First-principles data

Q: What does HSE give for an Al vacancy near the interface of pseudomorphic Al0.5Ga0.5N on GaN(0001) (4.1 Å into the Al0.5Ga0.5N from interface 1, the Ga face, (0001), of GaN against Al0.5Ga0.5N, at a site bonded to 4 N) (remark: one site in one model; this method missed its lab check; includes rebonding)?
A: The vertical charge transition level above the GaN VBM (charge -2 → -3) is 2.90 eV, the Franck-Condon shift in the final state of the -2 → -3 charge transition is 0.82 eV, the vertical charge transition level above the GaN VBM (charge -3 → -2) is 1.50 eV, the Franck-Condon shift in the final state of the -3 → -2 charge transition is 0.58 eV and the configuration-coordinate difference ΔQ between the -2 and -3 charge states is 2.2 amu^½ Å.

Q: What does HSE give for N vacancy close to the GaN(1-100)/SiO2 interface (interface 1, 3.3 Å into GaN, 4×Ga coordination) (remark: one site in one model; this method missed its lab check; includes rebonding)?
A: The vertical charge transition level above the GaN VBM (charge 0 → -1) is 3.94 eV, the Franck-Condon shift in the final state of the 0 → -1 charge transition is 0.88 eV, the vertical charge transition level above the GaN VBM (charge -1 → 0) is 1.40 eV, the Franck-Condon shift in the final state of the -1 → 0 charge transition is 1.66 eV and the configuration-coordinate difference ΔQ between the 0 and -1 charge states is 9.0 amu^½ Å.

Task: estimate the HSE result for N vacancy close to the GaN(0001)/Al2SiO5 interface (0.8 Å into GaN from interface 2, N-face GaN (000-1) / Al2SiO5, mixed 3 Ga, 1 Si coordination) (remark: one site in one model; one charge is only metastable; not converged with the cell's size; this method missed its lab check).
Answer: vertical charge transition level above the GaN VBM (charge -3 → -2) 3.78 eV, Franck-Condon shift in the final state of the -3 → -2 charge transition 0.68 eV and configuration-coordinate difference ΔQ between the -2 and -3 charge states 2.8 amu^½ Å

Task: estimate the HSE result for O_i near the HfO2/GaN(0001) interface (0.3 Å into the GaN from interface 1, the Ga face, (0001), of GaN against HfO2, bonded to 1 Ga + 1 N at charge 0, bonded to 1 Ga + 2 Hf at charge -2) (remark: one site in one model; a metastable level; the defect moves or rebonds away from this site; its depth differs with its charge; this method missed its lab check).
Answer: vertical charge transition level above the GaN VBM (charge -1 → -2) 1.71 eV, Franck-Condon shift in the final state of the -1 → -2 charge transition 1.18 eV and configuration-coordinate difference ΔQ between the -1 and -2 charge states 4.2 amu^½ Å

Q: What does HSE give for N vacancy close to the GaN(1-100)/Si3N4 interface (5.2 Å from interface 2 in a-Si3N4, coordinated by 3 Si) (remark: one site in one model; one charge is only metastable; this method missed its lab check; includes rebonding)?
A: The vertical charge transition level above the GaN VBM (charge 0 → +1) is 1.90 eV, the Franck-Condon shift in the final state of the 0 → +1 charge transition is 2.02 eV and the configuration-coordinate difference ΔQ between the +1 and 0 charge states is 14.4 amu^½ Å.